Computed values

According to LDA, PtSnZn2 (P6_3/mmc, hexagonal) (remark: doubtful: the k-mesh, or the interpolation on it, may be too coarse) has a DOS within ~0.2 eV of EF of 0.234 states/eV per atom. At the HSE06 level, CaSnZn (P6_3/mmc, hexagonal) shows a DOS within ~0.2 eV of EF of 0.088 states/eV per atom. At the MACE-MPA-0 (machine-learned potential) level, CsLiIrCl6 (P312) shows a bulk modulus B of 14 GPa. At the GFN1-xTB (tight binding) level, SiC (carborundum) (P-4m2, tetragonal) (+0.5% (001) biaxial strain) shows a DOS within ~0.2 eV of EF of 0.355 states/eV per atom, a strain energy Es of 0.436 meV per atom and an average of the two in-plane principal stresses (tension taken as positive) of 0.817 GPa. At the PBEsol level, GaMoO4 (Cmmm, orthorhombic) shows a ΔHf of -1.97 eV/atom. At the GFN1-xTB (tight binding) level, C4Ge5Si7 (Pm, monoclinic) (+1% strain applied along the [001] axis) shows a DOS within ~0.4 eV of EF of 0.088 states/eV per atom. At the SevenNet-0 (machine-learned potential) level, GeNi3PdSi3 (R3, rhombohedral) (+2% strain applied along the [11-20] axis) shows an average volume per atom of 12.6 Å3/atom. At the PBEsol level, ClO6SrTl (P312, trigonal) (remark: doubtful) shows an average high-frequency dielectric constant of 4.375 and a directionally averaged long-wavelength refractive index of 2.092. According to r2SCAN, CuInPbS3 (Ama2, orthorhombic) has a hole effective mass (harmonic mean over directions) of 1.454 m_0. According to TM, Au3Mn2 (I4/mmm, tetragonal) (+1% (001) biaxial strain) has a total magnetic moment per atom of 1.63 Bohr magnetons per atom. At the PET-OMat-S (machine-learned potential) level, Fe6Cu3PdNi2 (P4/mmm) (-2.25% biaxial strain in the (001) plane) shows a strain energy Es of 7.936 meV per atom and an average of the two in-plane principal stresses (tension taken as positive) of -4.883 GPa. At the PBEsol level, CoHf4Ru3 (Pmmm, orthorhombic) (-1% (001) biaxial strain) shows a d_max from Co to its first coordination shell of 2.730 Å and a (001) out-of-plane strain of 0.923 %. According to r2SCAN, Cs2PSbZn2 (P-6m2, hexagonal) has a mass per unit volume of 4.649 g/cm^3, an average nearest-neighbor distance ⟨dNN⟩ of 2.949 Å, an a-axis lattice constant of 4.364 Å, a lattice parameter c of 11.89 Å and an average of the 3 shortest interatomic distances from the Sb site of 2.520 Å. At the r2SCAN level, MnPSr (P4/nmm, tetragonal) (external pressure of 4.5 GPa) (remark: doubtful) shows an isotropic shear modulus μ (Hill approximation) of 38.15 GPa, a Hill-averaged Young's modulus of 94.90 GPa, a stiffness matrix element C11 of 156.2 GPa, a stiffness matrix element C12 of 64.77 GPa, a stiffness matrix element C13 of 39.96 GPa and a stiffness matrix element C33 of 52.64 GPa. At the SevenNet-0 (machine-learned potential) level, CoLiN (Pmn2_1, orthorhombic) shows a ΔHf of -0.31 eV/atom. At the MACE-MPA-0 (machine-learned potential) level, Cu2S2Se2SiZn (Fmm2, orthorhombic) shows an average volume per atom of 20.1 Å3/atom.